compound & space group & case & theory & result \\
\hline
Ca$_2$Fe$_2$Pb$_2$C & No. 12 & ε$_{biax}$ = -1.5% in the (001) plane & r2SCAN & longest distance from C to its first shell of neighbours 1.743 Å; strain normal to the (001) plane 1.547 % \\
Mg$_3$Al$_2$SiO$_8$ & No. 8 & ε$_{biax}$ = +1% in the (010) plane & PBEsol & volume 10 Å³ per atom \\